Calculated properties

* diamond cubic Si in Fd-3m, cubic, point defect Y(Si), net spin 1 μB at charge 0 and 0 μB at charge -1: DFT-r2SCAN (remark: this method missed its lab check) (-/0) charge transition level above the VBM 0.34 eV, (-/0) charge transition level below the CBM 0.43 eV
* 2H-WS2 in P63/mmc, hexagonal, point defect H(i), 2H polytype, at the measured lattice, charge -1, Cs symmetry, local vibrational mode: the 3rd highest of 4, a bend or wag of H across its bond to S: DFT-r2SCAN harmonic vibrational wavenumber 705 cm^-1, harmonic LVM frequency ω after D-for-H substitution at the defect 509 cm^-1, harmonic frequency with ³⁴S substituted for ³²S at a site 1.48 Å from the defect's H 705 cm^-1
* bare (110) face of molybdenum, reaction MoOF4 → MoOF3* + F* at a full inhibitor layer of bis(dimethylamino)dimethylsilane (bound by SiMe2(NMe2)2 → SiC6H17N2* + ½ H2; 2.0 per nm²), less one molecule per cell,, 1.54 nm² cell, gas at 10 Pa: transition-state theory on r2SCAN+rVV10 (remark: not checked against measurements; with estimated vibrations) Ea(from adsorbed state, 400 °C) in the Arrhenius rate law 0.22 eV, log10 of the first-order pre-exponential factor for reaction of the adsorbed species in s⁻¹ at 400 °C 13.2, log10 of the rate constant from the adsorbed state in s⁻¹ at 400 °C 11.6, log10 of the reverse rate constant in s⁻¹ at 400 °C 10.3, log10 of the site-normalised forward rate (s⁻¹) at 400 °C, reverse step neglected 4.2
* amorphous Si2N2O (1.7 NH2/nm², 3.4 OH/nm², 3.4 NH/nm²), reaction O-H* + GeCl4 → O-GeCl3* + HCl, 1.18 nm² cell: HSE06-D3(BJ)//r2SCAN+rVV10 (remark: not checked against measurements; its edge-sharing tetrahedra may be unusually reactive; one patch of a glass that a learned potential made; the adsorbed by-product has given its proton to another atom; the slab has a lower form) reaction energy from the separated reactants to the adsorbed products -0.69 eV, byproduct desorption energy, E_des 0.46 eV
* amorphous InGaZnO4 of low density (4.75 g/cm³), O atom (bonded to 2 In and 1 Ga; 2.78 Å from the defect) at an O vacancy holding one H (charge -1; as H on metal; the missing O was bonded to 2 Ga and 1 Zn; nearest metals Zn at 1.7 Å, Ga at 1.7 Å, Ga at 2.9 Å, Ga at 3.5 Å and In at 3.8 Å): HSE06 on r2SCAN geometries (remark: such values missed their lab check; a learned potential made the glass; metals trap two of the electrons, and in HSE06 such forms are almost never as stable as charge +1) ¹⁷O QCC (C_Q) 4.95 MHz
* HfZrO4 in Pc, Fe on Hf's site, polar orthorhombic phase, Hf and Zr in alternate (001) planes, charge +2, spin 2, about C1 symmetry, nucleus: Hf with 7 O at 2.10 to 2.23 Å, 3.7 Å from the atom with the most spin: DD-PBE0 on HSE06 geometries (remark: hardly checked against measurements for such a metal; a lower, rearranged state exists; the ground state is unsure; the isotropic part lacks core polarization) isotropic hyperfine coupling constant of ¹⁷⁷Hf -2.83 MHz, ¹⁷⁷Hf anisotropic hyperfine parameter b (A∥ = a + 2b) -0.08 MHz
* polar orthorhombic (Pca21) HfO2 with Lu on 12.5% of the cation sites and compensating vacancies on 3.12% of the O sites, stress-free, one quasi-random Hf28Lu4O62 cell, uniform polarization reversal with oxygen crossing the cation planes, through Pbcm: r2SCAN+rVV10 (remark: not checked against measurements) energy barrier for polarization reversal 203.8 meV per formula unit, energy of the switched state referenced to the as-built state, dopants staying on the same sites 15.3 meV per formula unit, switched charge density along c divided by two (Ps) 70.1 μC/cm²
* amorphous GaZnO_x (Ga/Zn = 1/2), Zn atom (bonded to 4 O; 3.75 Å from the defect) at an O vacancy (charge 0; the missing O was bonded to 1 Ga and 2 Zn; nearest metals Zn at 1.4 Å, Ga at 1.5 Å, Zn at 2.2 Å, Ga at 3.2 Å and Ga at 3.5 Å): DFT-r2SCAN (remark: not checked against measurements; a learned potential made the glass; with the core hole its sign may differ) initial-state zinc 1s core-electron binding energy minus its mean value in the film without defects -0.36 eV, initial-state Zn 1s core-level binding energy shift relative to the same atom in the defect-free structure -0.14 eV
* the gas-phase dissociative ionization e⁻ + MoEtCl4 → MoCl4 + C2H5⁺ + 2 e⁻: r2SCAN-D4//ωB97X-D3(BJ) (remark: not checked against measurements) thermodynamic threshold energy at 0 K 9.16 eV
* (benzene)(1,3-cyclohexadiene)ruthenium adsorbed on bare monoclinic WO3(001), coverage 0.92 per nm², intact: rev-vdW-DF2//r2SCAN+rVV10 (remark: not checked against measurements; the gap nearly closes, so it's sensitive to the cell and method) E_ads (negative for stable adsorption) -1.02 eV
* the reaction cyclo[CH2CH2CH2CH2CH]* → cyclo[CH2CH2CH2CHCH]* + H* on Si/Ti-terminated Ti5Si3(0001): harmonic transition-state theory on rev-vdW-DF2 (remark: this method missed its lab check on barriers; the program warned about an electronic state) log10 k_fwd (s⁻¹) at 200 °C 5.5, log10 k_fwd (s⁻¹) at 300 °C 6.8, log10 k_fwd (s⁻¹) at 400 °C 7.7, log₁₀(k_−1/s⁻¹), reverse step, per site with θ = 1 for each reacting adsorbate, T = 300 °C -0.7
* gas-phase dissociative electron attachment e⁻ + GeMe2(vinyl) → GeMe2⁻ + C2H3: CCSD(T)//ωB97X-D3(BJ) (remark: not checked against measurements) thermodynamic threshold energy at 0 K 1.94 eV
* the bcc W(110) / 4 atomic planes of bcc Ta(110) / hcp Ru(0001) junction, listed from the bottom up, matched at 5:5:6 surface cells, strained by up to 2.7%, each crystal's close-packed rows turned from the last one's by 0° then 19°: PBEsol+SOC + Landauer transport (remark: the same calculation in r2SCAN missed its lab check on sharp joins of pure metals; an idealized interface) specific resistance (resistance × area) 2.25 fΩ m², ⟨R⟩ for electrons impinging from the bottom W lead 57.2 %, electron reflection coefficient R (mean), top Ru side incidence 81.7 %, ballistic Landauer conductance per unit area 0.3084 ×10¹⁵ S/m²
* gas-phase dissociative ionization e⁻ + MnCp(NH2) → Mn(NH2)⁺ + Cp + 2 e⁻: ωB97M-V//ωB97X-D3(BJ) (remark: not checked against measurements) thermodynamic threshold energy at 0 K 10.44 eV
* elementary step Ta(CH3O)(NH3)(ad) → Ta(NH3)(ad) + CH3O(ad) on ε-TaN(10-11) terminated by N atoms: optB88-vdW//rev-vdW-DF2 (remark: the same calculation in rev-vdW-DF2 missed its lab check) transition-state energy relative to the adsorbed reactant 1.10 eV
* gaseous RuCl3(NH2)⁺, cation of: amidotrichlororuthenium: ωB97M-V//ωB97X-D3(BJ) ground-state spin multiplicity (2S + 1) 2
* bare TiN(100) vs. amorphous SiO2 (4.1 OH nm⁻²), initial uptake of (1-ethyl-1,4-cyclohexadiene)(ethylbenzene)ruthenium after the inhibitor trimethoxy(propyl)silane (100 Pa; a layer with a one-molecule gap in each cell wherever it stays), precursor at 10 Pa: transition-state theory on optB88-vdW//r2SCAN+rVV10 (no better than guessing on published processes) (remark: r2SCAN+rVV10 missed its lab check on sticking probabilities; first steps on ideal surfaces, not a film's selectivity; one patch of a glass that a learned potential made; the reference surface relaxed to a lower form; the slab has a lower form; this approach missed its lab check on selectivity; uptake on SiO2 is rough; uptake on TiN(100) may be too low) orders of magnitude in uptake-rate ratio, TiN(100) over SiO2, at 150 °C -2.6
* zinc-blende AlAs in F-43m, Hf on Al's site: DFT-r2SCAN nearest-neighbour Hf–As distance, charge state 0 2.57 Å, displacement of Hf from the lattice site in charge state 0 0.05 Å
* free pair of neutral tungsten and platinum atoms, lowest electronic state found, head-on collision, by centre-of-mass energy: scalar-relativistic LDA (remark: not checked against measurements; lacks spin-orbit coupling, which matters here) turning-point distance for a collision energy of 1 eV 1.730 Å, turning-point distance for a collision energy of 3 eV 1.689 Å, turning-point distance for a collision energy of 10 eV 1.588 Å, turning-point distance for a collision energy of 30 eV 1.433 Å, turning-point distance for a collision energy of 100 eV 1.212 Å
* SiO2(101) surface in the α-cristobalite phase with a silanol number of 4.9 OH/nm² (single silanols), etch step (*O)2Si(OH)2 + HF(g) → (*O)SiF(OH)2 + *OH (HF breaking the Si-O back bond; once the site has reacted with 1 H2O), 1.63 nm² cell: RPBE//r2SCAN+rVV10 (remark: r2SCAN+rVV10 missed its lab check on barriers) E(TS) − E(adsorbed reactants) 1.42 eV, barrier height relative to the separated reactants 1.03 eV, reverse barrier 1.08 eV
* gas-phase reaction SiEt(OMe)3 → SiEt(OMe)2 + OMe: a collision-limit estimate on ωB97M(2)//PBE0-D3(BJ) (remark: not checked against measurements) log10 of the upper limit to the high-pressure-limit rate constant (s⁻¹) at 200 °C -37.0, log10 of the upper limit to the high-pressure-limit rate constant (s⁻¹) at 300 °C -27.2, log10 of the upper limit to the high-pressure-limit rate constant (s⁻¹) at 400 °C -20.2
* OH/NH-terminated β-Si3N4(0001) (6.0 OH/nm², 6.0 NH/nm²), etch step (*N)2(*NH)Si(OH) + HF(g) → (*N)2SiF(OH)···*NH2 (HF adding across the Si-N back bond (to *NH)), 1.50 nm² cell: HSE06-D3(BJ)//r2SCAN+rVV10 with a ωB97M-V cluster correction (remark: r2SCAN+rVV10 missed its lab check on barriers; the surface is metastable, as it has a lower form) E(TS) − E(adsorbed reactants) 1.14 eV, barrier height relative to the separated reactants 0.64 eV, reverse activation barrier measured from an intermediate state 0.22 eV
* amorphous Ta2O5 surface with an OH density of 4.7 nm⁻², reaction O-H* + HfCl4 → O-HfCl3* + HCl at a full inhibitor layer of butanethiol (bound by BuSH + OH* → C4H9S* + H2O; 3.1 per nm²), 1.27 nm² cell: HSE06-D3(BJ)//r2SCAN+rVV10 (remark: not checked against measurements; one patch of a glass that a learned potential made; the slab has a lower form) overall reaction energy, separated reactants to separated products -0.86 eV
* HfO2 in Pca21, orthorhombic, point defect C(O), charge +1, spin 1/2, on the O site with 4 Hf at a mean 2.18 Å, about C1 symmetry, nucleus: C with 1 O at 1.44 Å and 4 Hf at 2.22 to 2.51 Å, part of the defect and with the most spin: DFT-HSE06 (remark: the electron may be partly the host's own) ¹³C hyperfine A-tensor eigenvalue closest to zero -5.78 MHz, principal ¹³C hyperfine coupling constant of intermediate magnitude -10.3 MHz, ¹³C hyperfine tensor eigenvalue with the largest absolute value 181 MHz, core spin-polarisation contribution to the ¹³C Fermi contact term -72.6 MHz
* aqueous half-reaction [SnCl2(OH)2(H2O)2] + 2 H⁺ + 2 e⁻ ⇌ [SnCl2(H2O)2] + 2 H2O: ωB97M-V/C-PCM//B3LYP-D4 with no outer waters (remark: the same calculation in ωB97M-V/SMD missed its lab check) standard half-cell reduction potential versus SHE 0.46 V
* aqueous oxidation of the Si-Si bond of SiH3-SiH3 (a cluster model of silicon) by H2O2 with HCl, 3 further explicit waters, etchant at 1 mol/L, its parts already together, one-step oxidation: ωB97M-V/SMD//B3LYP-D4 (remark: this method missed its lab check) complexation free energy at 25 °C (reactant complex minus separated reactants) 33.7 kJ mol⁻¹, Gibbs energy of the transition state relative to the separated reactants (2 Si-O bonds form, Si-Si breaks, O-O breaks and H transfer, 25 °C) 141.4 kJ/mol, G_rel of the product complex (25 °C, reference: infinitely separated reactants) -479.3 kJ mol⁻¹
* dissociation of adsorbed CH3CH(CH3)CH3 into adsorbed CH3CH(CH2)CH3 and H on the Al/Sc-terminated Al3Sc(111) surface: RPBE//rev-vdW-DF2 (remark: the reactant is unbound in this method, so this means little) transition-state energy relative to the adsorbed reactant 1.65 eV
* reaction of RhCl(PF3)2 with N2H4 to form Rh(NH2NH)(PF3)2 and HCl in the gas phase: transition-state theory with Eckart tunneling on ωB97M-V//ωB97X-D3(BJ) (remark: this method missed its lab check on rates; overstated, as the saddle lies below the reactants; the pair may be trapped as a complex) log10(k∞/cm³ molecule⁻¹ s⁻¹) at 100 °C -10.2, log10(k∞/cm³ molecule⁻¹ s⁻¹) at 200 °C -10.8, log10(k∞/cm³ molecule⁻¹ s⁻¹) at 300 °C -11.5, log10(k∞/cm³ molecule⁻¹ s⁻¹) at 400 °C -12.1
* gas-phase dissociative electron attachment e⁻ + InH2(OSiMe3) → InH(OSiMe3)⁻ + H: B2GP-PLYP-D3(BJ)//ωB97X-D3(BJ) (remark: not checked against measurements) thermodynamic threshold energy at 0 K 0.81 eV
* amorphous GaZnO_x (Ga/Zn = 5/1), O atom (bonded to 3 Ga; 3.01 Å from the defect) at an O vacancy holding one H (charge -1; as H on metal; the missing O was bonded to 3 Ga; nearest metals Ga at 1.5 Å, Ga at 1.7 Å, Ga at 1.9 Å, Ga at 3.3 Å and Ga at 3.5 Å): HSE06 on r2SCAN geometries (remark: such values missed their lab check; a learned potential made the glass; metals trap two of the electrons, and in HSE06 such forms are almost never as stable as charge +1) ¹⁷O QCC (C_Q) 5.71 MHz
* Cu2O(100) with a bridging OH density of 5.6 nm⁻², as a model of the native oxide on Cu, tetrakis(dimethylamido)hafnium adsorbed on a full inhibitor layer of butylphosphonic acid (bound by BuPO3H2 + OH* → PC4H10O3* + H2O; 5.6 per nm²), less one molecule per cell,, 1.43 nm² cell, gas at 10 Pa: transition-state theory on optB88-vdW//r2SCAN+rVV10 (remark: not checked against measurements; the reference layer relaxed to a lower form; with estimated vibrations) log10 of the equilibrium site occupancy (fraction of sites) by the intact molecule at 250 °C, neglecting reactions -6.4
* gas-phase reaction SiCl(CH3)3 + SiH(OSiH3)3 → SiH(CH3)3 + SiCl(OSiH3)3, second reactant: a molecular model of a hydride; surface modeled: silica: PBE0-D3(BJ)//ωB97X-D3(BJ) (remark: not checked against measurements) reaction enthalpy ΔHr (298 K) 10.2 kJ mol⁻¹